First-principles data

| Formula | System | Method | Remark | Result |
|---|---|---|---|---|
| bare Al(111) | band of the rock of CH3 bonded to N (the 3rd highest in wavenumber of 4 such; 2 modes per cell) at the reacting site after the step SiMe3(NMe2) → SiMe3* + NMe2*, 1.1 nm² cell | PBEsol | not checked against measurements; the product may have lower forms | IR band intensity per simulation cell (electric field along the surface normal) 0.0 km/mol |
| bare InP(110) | band of the antisymmetric Mo-O stretch of O bonded to In and Mo (one mode per cell) at the reacting site after the step MoO2Cl2 → MoO2Cl* + Cl*, 1.5 nm² cell | rev-vdW-DF2 | not checked against measurements; the product may have lower forms | IR band intensity per simulation cell (electric field along the surface normal) 0.0 km/mol |
| AlN(10$\bar{1}$0) passivated with one NH$_2$ group on every outermost Al and one H atom on every outermost N | band of the symmetric N-H stretch of hydrogen-bonded NH2 bonded to Al and Hf (one mode per cell) at the reacting site after the step N-H* + N-Hf(NH2)3* → (N)2Hf(NH2)2* + NH3 (earlier: HfCl4 binds at N-H and loses Cl as HCl, then NH3 replaces the grafted group's Cl with NH2, releasing HCl (three times)), A$_{cell}$ = 0.9 nm² | PBEsol | not checked against measurements; the product may have lower forms; rough, from few k-points | I$_{IR}$ per cell (in-plane, x + y) 20 km/mol |
| α-cristobalite SiO$_2$(101) surface with 4.9 single silanol groups per nm² | band of the C-H stretch of CH bonded to two O (one mode per cell) at the reacting site after the step O-Ru(C5H5)* + HCOOH → O-Ru(O2CH)* + CpH (earlier: RuCp2 binds at O-H and loses Cp as CpH), A$_{cell}$ = 1.6 nm² | r2SCAN+rVV10 | not checked against measurements; the product may have lower forms | IR band intensity per simulation cell (electric field along the surface normal) 7.1 km/mol |
| bare Ru(0001) | band of the C-O stretch of CO bonded to Ni and Ru (2 modes per cell) at the reacting site after the step Ni(CO)4 → Ni(CO)3* + CO*, 1.0 nm² cell | rev-vdW-DF2 | not checked against measurements; the product may have lower forms | IR band intensity per simulation cell (electric field along the surface normal) 110 km/mol |
| (0001)-oriented β-Si$_3$N$_4$ with 6.0 NH$_2$ and 6.0 NH surface species per nm² | band of the Si-N stretch of NH2 bonded to Si (mixed with the motion of the slab's own bonds; the lower in wavenumber of 2 such; one mode per cell) at the reacting site after the step Ru(dmbd)(CO)3 → Ru(dmbd)(CO)2* + CO (dmbd = 2,3-dimethylbutadiene), A$_{cell}$ = 1.5 nm² | rev-vdW-DF2 | not checked against measurements; the product may have lower forms | IR band intensity per simulation cell (electric field along the surface normal) 17 km/mol |
| clean Si(111) surface in its 2×2 reconstruction with adatoms | band of the Si-Si stretch of SiH bonded to two Cl and Si (mixed with the symmetric Si-Cl stretch of Cl bonded to Si; motion of the slab's own bonds; one mode per cell) at the reacting site after the step SiH2Cl2(g) → SiHCl2* + H* (at an adatom and the nearest rest atom (bare Si and bare Si)), A$_{cell}$ = 1.5 nm² | PBEsol | not checked against measurements; the product may have lower forms; less sure, as it couples to atoms that were held; rough, from few k-points | I$_{IR}$ per cell (in-plane, x + y) 4.3 km/mol |
| hydroxylated α-Al$_2$O$_3$(0001) with a bridging OH density of 15.3 nm⁻² | band of the symmetric C-H stretch of CH3 bonded to Al (5 modes per cell) at the reacting site after the step O-SiMe3* + Al2Me6 → O-Al2Me5* + SiMe4 (earlier: SiMe3(NMe2) binds at O-H and loses NMe2 as HNMe2), A$_{cell}$ = 1.4 nm² | r2SCAN+rVV10 | not checked against measurements; the product may have lower forms | IR band intensity per simulation cell (electric field along the surface normal) 19 km/mol |
| hydroxylated monoclinic HfO$_2$($\bar{1}$11) with terminal and bridging OH densities of 2.3 and 2.3 nm⁻² respectively | band of the skeletal bend at S bonded to C and three O (mixed with the bend of OH bonded to two Hf; the higher in wavenumber of 2 such; 4 modes per cell) at the reacting site after the step OH* + MeSO3H → O3SMe* + H2O, A$_{cell}$ = 1.3 nm² | PBEsol | not checked against measurements; the product may have lower forms; rough, from few k-points | I$_{IR}$ per cell (in-plane, x + y) 150 km/mol |
| OH-terminated amorphous InGaZnO$_4$ (6.9 OH nm⁻²) | band of the bend of OH bonded to two Zn (the higher in wavenumber of 2 such; one mode per cell) at the reacting site before the step O-H* + O-WF5* → (O)2WF4* + HF (earlier: WF6 binds at O-H and loses F as HF), A$_{cell}$ = 1.2 nm² | rev-vdW-DF2 | not checked against measurements; one small patch, and a learned potential made the glass | IR band intensity per simulation cell (electric field along the surface normal) 1.4 km/mol |
| adsorbate-free Mo(110) | band of the symmetric Mo-N stretch of NH bonded to C and two Mo (mixed with the skeletal bend at C bonded to two C, Mo and N; one mode per cell) at the reacting site after the step aniline → NHPh* + H* (aniline dissociates at a bond to H), A$_{cell}$ = 1.1 nm² | rev-vdW-DF2 | not checked against measurements; the product may have lower forms | IR band intensity per simulation cell (electric field along the surface normal) 0.4 km/mol |
| clean Ge(100)-p(2×2) with buckled dimers | band of the Ge-N stretch of N bonded to two C and Ge (one mode per cell) at the reacting site after the step Hf(NMe2)4 → Hf(NMe2)3* + NMe2*, A$_{cell}$ = 1.3 nm² | PBEsol | not checked against measurements; another conformer than in r2SCAN+rVV10; the product may have lower forms | IR band intensity per simulation cell (electric field along the surface normal) 0.1 km/mol |
| adsorbate-free Ir(111) | band of the antisymmetric deformation of CH3 bonded to N (mixed with the umbrella of CH3 bonded to N; the lower in wavenumber of 2 such; one mode per cell) at the reacting site after the step Hf(NMe2)4 → Hf(NMe2)3* + NMe2*, A$_{cell}$ = 1.0 nm² | PBEsol | not checked against measurements; the product may have lower forms | IR band intensity per simulation cell (electric field along the surface normal) 0.0 km/mol |